Simulation summary

With DFT (PBEsol), we obtain for sodium silver tantalum nitride (NaAgTa2N4) (space group I-4, No. 82) a longitudinal wave speed cL in a polycrystal of 4.342 km s⁻¹, a transverse wave speed cT in a polycrystalline solid of 2.139 km s⁻¹ and a θD from the mean sound velocity of 291.1 K. Calculations on the Ta-Ir-Pd compound Ta10IrPd (space group P-1, No. 2) with HSE06 hybrid DFT yield a longitudinal wave speed cL in a polycrystal of 4.534 km s⁻¹, a transverse wave speed cT in a polycrystalline solid of 2.306 km s⁻¹ and a θD from the mean sound velocity of 297.2 K. Calculations on B4Si4Ge4As3P (space group P2) with PET-OMat-S (machine-learned potential) yield a longitudinal wave speed cL in a polycrystal of 6.810 km s⁻¹, a transverse wave speed cT in a polycrystalline solid of 4.146 km s⁻¹ and a θD from the mean sound velocity of 529.4 K. Calculations on GaSiGe2C3N (space group Pm, No. 6) with r2SCAN meta-GGA yield a longitudinal wave speed cL in a polycrystal of 8.746 km s⁻¹, a transverse wave speed cT in a polycrystalline solid of 5.425 km s⁻¹ and a θD from the mean sound velocity of 791.9 K. With MACE-MPA-0+D3(BJ) (machine-learned potential), we obtain for indium aluminum gallium arsenide (In8AlGaAs10) (space group Cm, No. 8) a longitudinal wave speed cL in a polycrystal of 4.109 km s⁻¹, a transverse wave speed cT in a polycrystalline solid of 2.046 km s⁻¹ and a θD from the mean sound velocity of 226.6 K. With DFT (PBEsol), we obtain for the Fe-Pt-Cu compound FePtCu2 (space group I-4m2, No. 119) a longitudinal wave speed cL in a polycrystal of 4.778 km s⁻¹, a transverse wave speed cT in a polycrystalline solid of 2.297 km s⁻¹ and a θD from the mean sound velocity of 331.8 K. With DFT (PBEsol), we obtain for AlGa3P2Sb2 (space group Pm, No. 6) a longitudinal wave speed cL in a polycrystal of 4.947 km s⁻¹, a transverse wave speed cT in a polycrystalline solid of 2.811 km s⁻¹ and a θD from the mean sound velocity of 322.4 K. With PET-OMat-S (machine-learned potential), we obtain for Cs2MnBr6 (space group Fm-3m) a longitudinal wave speed cL in a polycrystal of 1.738 km s⁻¹, a transverse wave speed cT in a polycrystalline solid of 0.940 km s⁻¹ and a θD from the mean sound velocity of 93.74 K. Calculations on In3GaAs2SbP (space group C2) with MACE-MPA-0 (machine-learned potential) yield a longitudinal wave speed cL in a polycrystal of 4.011 km s⁻¹, a transverse wave speed cT in a polycrystalline solid of 2.112 km s⁻¹ and a θD from the mean sound velocity of 229.6 K. With MACE-MPA-0 (machine-learned potential), we obtain for strontium aluminum oxide (Sr3AlO) (space group Pm-3m, No. 221) a longitudinal wave speed cL in a polycrystal of 4.607 km s⁻¹, a transverse wave speed cT in a polycrystalline solid of 2.817 km s⁻¹ and a θD from the mean sound velocity of 306.1 K. Calculations on Co2FeIn (space group Immm) with MACE-MPA-0 (machine-learned potential) yield a longitudinal wave speed cL in a polycrystal of 5.379 km s⁻¹, a transverse wave speed cT in a polycrystalline solid of 2.731 km s⁻¹ and a θD from the mean sound velocity of 383.9 K. With DFT (PBEsol), we obtain for BaSr2Te2S (space group C2/c, No. 15) a longitudinal wave speed cL in a polycrystal of 3.780 km s⁻¹, a transverse wave speed cT in a polycrystalline solid of 2.179 km s⁻¹ and a θD from the mean sound velocity of 220.7 K.